Simulation summary

Ag₂GeTeO₆ in R3, #146 by DFT (r2SCAN) -> energy above the hull (EAH) 0.0 meV/atom, crystal binding energy relative to isolated atoms 3.92 eV/atom, volumetric mass density 6.60 g/cm³, spin-orbit-corrected formation energy per atom -1.019 eV/atom